DFT results

* gas-phase dissociative electron attachment e⁻ + HfF4(NHMe2) → HfF3(NHMe2) + F⁻: r²SCAN-D4//ωB97X-D3(BJ) (remark: not checked against measurements) thermochemical threshold energy at 0 K 3.70 eV
* gas-phase ion-pair formation e⁻ + tBuCHO → (CH3)3CCO⁺ + H⁻ + e⁻, parent molecule: 2,2-dimethylpropanal: B2GP-PLYP-D3(BJ)//ωB97X-D3(BJ) (remark: not checked against measurements) thermochemical threshold energy at 0 K 9.56 eV
* gas-phase dissociative electron attachment e⁻ + Ir(OMe)3 → Ir(OMe)2 + OCH3⁻: r²SCAN-D4//ωB97X-D3(BJ) (remark: not checked against measurements; a ground state's spin is unsure) thermochemical threshold energy at 0 K 1.42 eV
* gas-phase dissociative ionization e⁻ + SiH3(SiMe3) → SiH3⁺ + SiMe3 + 2 e⁻: ωB97M-V//ωB97X-D3(BJ) (remark: not checked against measurements) thermochemical threshold energy at 0 K 11.38 eV